First-principles data

r2SCAN meta-GGA gives the recoil ejection of SiF from the surface of Si(100)-(2×1), with one H on each dimer atom, then modified (H replaced by F: 6.8 per nm²) (kick along the outward normal to the group SiF as a whole, which has 3 Si-Si bonds to the surface and whose Si lies 1.51 Å below the highest atom, 1.18 nm² cell at 0 K) a mean length of its Si-Si bonds to the surface (before the kick) of 2.37 Å, a Si-F bond length within the group (before the kick) of 1.61 Å and a group Bader charge q_Bader before recoil of -0.03 e.